According to ωB97X-D3(BJ), gaseous MoH(CH3)(CO)5 has a dipole moment of 0.29 D.
At the r2SCAN on r2SCAN+rVV10 geometries level, a surface Ru atom (bonded to O and 9 Ru; 1.1 Å below the surface's top heavy atom; one of 12 alike) of O(2×2)/Ru(0001) surface with hcp-site O at 1/4 ML coverage shows a ground-state q_Bader(Ru) of 0.22 e and a Q_Bader of Ru (final state, incl. core-hole charge) of -0.09 e.
According to HISS, fluorine interstitial defect in a-In-Zn-O, In/Zn = 2/1 (at a site where it rests at charge -1 as a fluoride ion, with F bonded to In at 2.19 Å, In at 2.22 Å, Fermi level at the conduction band minimum, against ½F2) (remark: a learned potential made the glass; not checked against measurements; one site in one model) has a defect formation energy E^f[X^q] for q = -1 of -3.44 eV.
At the ωB97M-V//PBE0-D3(BJ) level, gaseous Ge(thd)2 (thd: 2,2,6,6-tetramethyl-3,5-heptanedionato) shows a ground-state spin multiplicity (2S+1) of 1.
According to r2SCAN with HSE06 band edges, a substitutional Ge impurity at the C site (Ge_{C}) in tetraboron carbide (space group Cm, No. 8) (on the 2a site with 6 B neighbours at a mean 1.74 Å, in the growth that favours it most, with chemical potentials relative to the elements of 0 eV for Ge and -0.55 eV for C) (remark: the defect may not keep this charge in a larger cell; not checked against measurements) has an E_f(q = +1, E_F = E_VBM) of 2.35 eV and an E_f(q = -1, E_F = E_VBM) of 6.21 eV.
At the HSE06 level, Co interstitial inside the layer of free-standing monolayer 2H-MoSe₂ (remark: the same atoms are lower as another defect; a charge is only barely stable; such values missed their lab check) shows a (1+/0) charge transition level above the VBM of 0.07 eV, a (1+/0) charge transition level below the CBM of 1.91 eV and an ε(+1/0) vs. vacuum of -5.65 eV.
According to LAK on r2SCAN geometries, an O atom (bonded to 3 Ga; 1.84 Å from the defect) at interstitial H (charge -1; as a hydroxyl; nearest metals Ga at 2.6 Å, Ga at 2.6 Å, In at 2.8 Å, Ga at 3.1 Å and Ga at 3.1 Å) in amorphous ternary oxide containing indium and gallium in a mole ratio of 1 to 5 (remark: such values missed their lab check; a learned potential made the glass; metals trap two of the electrons, and in HSE06 such forms are almost never as stable as charge +1) has a ¹⁷O NMR quadrupolar coupling parameter C_Q of 4.34 MHz.
According to r2SCAN+rVV10, the reaction Si-H* + SiH2(NEt2)2 → Si-SiH2(NEt2)* + HNEt2 (ligand exchange on a hydrogen-ended surface) on H/Si(111) at a coverage of one H on each first-layer Si (1.15 nm² cell) (remark: not checked against measurements) has an energy barrier relative to the adsorbed reactants of 1.05 eV, a barrier height measured from the separated reactants of 0.50 eV, an activation barrier for the reverse reaction, starting from the adsorbed products of 0.66 eV and a maximum rise in energy from any state to a later one on the full reaction and desorption profile of 1.05 eV.
According to rev-vdW-DF2, adsorbed SiHN(C(CH₃)(NCH₃))(CH₃) on the Si-terminated NiSi₂(111) surface (remark: this method missed its lab check) has a formation energy relative to CH₄(g), NH₃(g), SiH₄(g) and H₂(g) of 2.90 eV.
At the rev-vdW-DF2//r2SCAN+rVV10 level, the reaction O-H* + MoOF4 → O-MoOF3* + HF at a full inhibitor layer of aniline (bound by aniline + OH* → C6H6N* + H2O; 4.5 per nm²), less one molecule per cell, on amorphous Al₂O₃ film surface with an areal OH density of 7.2/nm² (1.11 nm² cell) (remark: not checked against measurements; a higher saddle may lie on the way; one patch of a glass that a learned potential made; the slab has a lower form) shows an energy of the transition state with respect to the separated reactants of 0.55 eV, an activation energy from the adsorbed state of 1.44 eV and a ΔE_TS, inhibited minus uninhibited surface, each at its best site of 1.59 eV.
At the r2SCAN level, interstitial C in beta-Si3N4 (space group P63/m) (charge +1, C1 symmetry) shows a smallest bond length r(C–N) at the defect centre of 1.362 Å and a net integrated spin magnetization of 1 μB.
At the transition-state theory on rev-vdW-DF2//r2SCAN+rVV10 level, acetic acid adsorbed on disordered RuO2 layer on Ru(0001), with 3.8 OH per nm² (a model of ruthenium's native oxide) (1.57 nm² cell, gas at 10 Pa) (remark: not checked against measurements; its electronic state is in doubt; one patch of a glass that a learned potential made) shows a base-10 logarithm of the equilibrium fractional coverage of the intact adsorbate at 250 °C, without reactions of -2.2.
According to ωB97X-D3(BJ), the gas-phase protolysis SiH2Cl2 + HCl → SiHCl3 + H2 has an interatomic distance R(Si-Cl) of the newly created bond in the first product of 2.03 Å, a Mayer bond index for the Si-Cl bond formed in the first product of 1.22, a Hirshfeld charge of Si in the first product of 0.35 e, a new H-H bond length (product 2) of 0.76 Å and a Mayer bond order of the newly formed hydrogen–hydrogen bond in the second product of 1.00.
At the LDA level, polar orthorhombic (Pca21) HfO2 with La on 6.25% of the cation sites and compensating vacancies on 1.56% of the O sites ((111) film at 0% biaxial strain, one quasi-random Hf30La2O63 cell, single domain, axis 1 the long one and 3 along the polarization as counted from fluorite) (remark: not checked against measurements) shows a second-order elastic constant C11 of 389 GPa, a second-order elastic constant C22 of 380 GPa, a second-order elastic constant C33 of 377 GPa, a second-order elastic constant C23 of 134 GPa, a second-order elastic constant C13 of 128 GPa and a second-order elastic constant C12 of 157 GPa.
At the r2SCAN level, a substitutional Cu impurity at the Hf site (Cu_{Hf}) in hafnium zirconate (space group Pc, No. 7) (net spin 1 μB at charge -2 and 0 μB at charge -3) (remark: such energies were too low in their lab check) shows a vertical emission energy for radiative electron capture at charge state -2 of 0.47 eV and a vertical optical transition energy for electron ionization at q = -3 of 2.81 eV.
According to PBEsol, Bi_4 supported on bare W₂N(001) with the tetragonal β-Mo₂N structure (lowest flat-lying form) (remark: the surface is metastable, as it has a lower form) has a closest Bi···Bi contact within the cluster of 2.98 Å, a nearest-neighbour distance to surface N of 2.83 Å, a total Bader charge of the cluster of -0.43 e, a net Hirshfeld spin moment of the cluster of 0.0 μB and an adhesion energy relative to the free cluster frozen in its supported geometry (positive = bound) of 12.98 eV.